orthorhombic Li2BaIr (Cmcm) was studied in DFT-r2SCAN, where its signed spin polarisation of the current (majority +, minority −) equals 0.00 %, its lowest Drude plasma frequency in any crystal direction equals 2.21 eV, its free-carrier plasma frequency along the direction where it is highest equals 4.84 eV, its bulk resistivity times mean free path, ρ0λ equals 21.9 10⁻¹⁶ Ω m², its resistivity–mean free path product along the most favorable axis equals 11.8 10⁻¹⁶ Ω m² and its worst-axis ρλ product equals 59.2 10⁻¹⁶ Ω m².
RbHgCdF6 (F-43m) was studied in DFT-r2SCAN, where its signed spin polarisation of the current (majority +, minority −) equals -19 %, its lowest Drude plasma frequency in any crystal direction equals 2.70 eV, its free-carrier plasma frequency along the direction where it is highest equals 2.70 eV, its bulk resistivity times mean free path, ρ0λ equals 28.4 10⁻¹⁶ Ω m², its resistivity–mean free path product along the most favorable axis equals 28.4 10⁻¹⁶ Ω m² and its worst-axis ρλ product equals 28.4 10⁻¹⁶ Ω m².
Within DFT-r2SCAN, cubic LiTi3N4 (Pm-3m) is found to have a signed spin polarisation of the current (majority +, minority −) of 0.00 %, a lowest Drude plasma frequency in any crystal direction of 4.77 eV, a free-carrier plasma frequency along the direction where it is highest of 4.77 eV, a bulk resistivity times mean free path, ρ0λ of 15.9 10⁻¹⁶ Ω m², a resistivity–mean free path product along the most favorable axis of 15.9 10⁻¹⁶ Ω m² and a worst-axis ρλ product of 15.9 10⁻¹⁶ Ω m².
Within r²SCAN+rVV10, PbTe3 (P4/mmm) is found to have a signed spin polarisation of the current (majority +, minority −) of 0.00 %, an rms group velocity of electrons at the Fermi energy of 14.39 10⁵ m/s, a lowest Drude plasma frequency in any crystal direction of 7.27 eV, a bulk resistivity times mean free path, ρ0λ of 13.7 10⁻¹⁶ Ω m², a resistivity–mean free path product along the most favorable axis of 13.3 10⁻¹⁶ Ω m² and a worst-axis ρλ product of 13.8 10⁻¹⁶ Ω m².
Within r²SCAN+rVV10, orthorhombic Y6Bi5Te7 (Pmm2) is found to have a signed spin polarisation of the current (majority +, minority −) of 0.00 %, an rms group velocity of electrons at the Fermi energy of 14.26 10⁵ m/s, a lowest Drude plasma frequency in any crystal direction of 0.79 eV, a bulk resistivity times mean free path, ρ0λ of 30.3 10⁻¹⁶ Ω m², a resistivity–mean free path product along the most favorable axis of 20.2 10⁻¹⁶ Ω m² and a worst-axis ρλ product of 962.6 10⁻¹⁶ Ω m².
Within DFT-r2SCAN, TaNbC2 (P4/mmm) is found to have a signed spin polarisation of the current (majority +, minority −) of 0.00 %, a lowest Drude plasma frequency in any crystal direction of 7.83 eV, a free-carrier plasma frequency along the direction where it is highest of 8.02 eV, a bulk resistivity times mean free path, ρ0λ of 7.2 10⁻¹⁶ Ω m², a resistivity–mean free path product along the most favorable axis of 7.1 10⁻¹⁶ Ω m² and a worst-axis ρλ product of 7.2 10⁻¹⁶ Ω m².
TlBaSn2O6 (Fm-3m) was studied in r²SCAN+rVV10, where its signed spin polarisation of the current (majority +, minority −) equals 0.00 %, its rms group velocity of electrons at the Fermi energy equals 4.06 10⁵ m/s, its lowest Drude plasma frequency in any crystal direction equals 2.47 eV, its bulk resistivity times mean free path, ρ0λ equals 34.7 10⁻¹⁶ Ω m², its resistivity–mean free path product along the most favorable axis equals 34.7 10⁻¹⁶ Ω m² and its worst-axis ρλ product equals 34.7 10⁻¹⁶ Ω m².
Within DFT-r2SCAN, tetragonal Ti6C2N (P42/mnm) is found to have a signed spin polarisation of the current (majority +, minority −) of 0.00 %, a lowest Drude plasma frequency in any crystal direction of 3.34 eV, a free-carrier plasma frequency along the direction where it is highest of 3.92 eV, a bulk resistivity times mean free path, ρ0λ of 13.8 10⁻¹⁶ Ω m², a resistivity–mean free path product along the most favorable axis of 11.6 10⁻¹⁶ Ω m² and a worst-axis ρλ product of 15.1 10⁻¹⁶ Ω m².